Calculated properties

- interstitially incorporated K in amorphous Nb2O5, total cell charge +1, mean over cells of the lowest-energy site: r2SCAN (remark: this method missed its lab check; a learned potential made the glass) separation of the potassium atom from its closest neighbor 2.62 angstrom